Simulation summary

r²SCAN predicts that Mg1 Pt4 Zr1 (No. 216) has a density of 14.39 g/cm^3, an energy above the convex hull of competing phases of 266 meV per atom, a cohesive energy of 5.80 eV/atom and a density of states at the Fermi level of 0.58 per eV per atom.
r2SCAN, Reuss's bound at 300 K gives rock salt lanthanum phosphide (No. 225) a bulk modulus in the Reuss approximation at T = 300 K from the r2SCAN meta-GGA of 73.7 GPa. In the lab, LaP (Fm-3m) shows a bulk modulus of 67 GPa.
r2SCAN+rVV10 predicts that Br5 Cd2 K1 (No. 11) has a magnetic moment of 0.00 μB/atom.
r²SCAN predicts that the (015) B4 Mn2 Ta1 surface (No. 71) has an electron work function of 4.48 eV.
r²SCAN predicts that Ga1 Ge2 Ru3 (No. 123) has a bulk modulus B of 231 GPa.
time-dependent LDA gives pentatitanium trisilicide (No. 193) a position of the main maximum of −Im(1/ε) in TD-DFT of 18.6 eV.
r²SCAN gives the (20-1) surface of Nb2V3Si4 (P21/c) a surface energy of 2.31 J/m².
r²SCAN gives Hg1 In2 O4 (No. 227) a maximum directional lattice thermal conductivity at 300 K from the Boltzmann transport equation with r2SCAN of 4.29 W/mK.
r2SCAN+U predicts that inverse spinel nickel ferrite (No. 74) has a Λ50 (r2SCAN+U phonon BTE, 300 K) of 175.5 nm and a 4-phonon to total scattering rate ratio τ_4ph⁻¹/τ_tot⁻¹ for heat-carrying modes (phonon BTE, r2SCAN+U, 300 K) of 4.0 %.
r²SCAN predicts that Ca3 O9 Ru2 (No. 2) has a density of 4.19 g/cm^3, an energy above the convex hull of competing phases of 55 meV per atom and a cohesive energy of 5.16 eV/atom.
Ziman's formula (on r2SCAN's electron-phonon coupling, with PBEsol's spin-orbit correction) predicts that Nb1 Ta1 W1 (No. 42) has a temperature coefficient of the phonon-limited resistivity at 300 K (r2SCAN, with any spin-orbit correction) of 0.362 % per K.
r2SCAN+rVV10 predicts that SrPd2Sn4 (Cmcm) has an atomic volume of 23.3 Å³/atom.
r2SCAN+rVV10 predicts that Sc3CuSi2 (Pnma) has a spectral width of the hyperbolic region of 0.00 eV, a C* of 6, a lightness L* of 77, an a* value of 0.00, a b* value of 6 and a smallest eigenvalue of the plasma frequency tensor of 1.76 eV.
r²SCAN gives Al3 Co4 Ti1 (No. 139) a bulk modulus B of 176 GPa.
r2SCAN+rVV10 predicts that Na1 S3 Tl1 (No. 8) has a modulus of elasticity in shear of 11 GPa and an elastic modulus (E) of 29 GPa.
r²SCAN gives the (110) surface of MgGeAs2 (I-42d) an IP of 5.44 eV.
r²SCAN gives the (0001) As1 Na1 O6 Te1 surface (No. 163) an IP of 6.59 eV.
r²SCAN predicts that Hf2 Se3 (No. 9) has a formation energy of -1.45 eV/atom.
HSE06 gives Al4 As4 Hg1 S1 (No. 160) a computed Eg (direct) of 2.02 eV and a computed fundamental gap including spin–orbit effects of 1.93 eV.
r²SCAN gives Zr8O2N3 (R-3m) a bulk modulus B of 179 GPa.
r²SCAN gives ZrTiC (Imma) a formation energy of -0.71 eV/atom.
r²SCAN predicts that the (110) Cu1 Ge2 Hf2 surface (No. 127) has a surface energy of 1.45 J/m².
r²SCAN gives Cu2 O14 Sr9 Zn4 (No. 12) a modulus of elasticity in shear of 43 GPa and an elastic modulus (E) of 112 GPa.
r²SCAN gives the (112̄0) magnesium orthovanadate surface (No. 166) a surface energy of 1.24 J/m².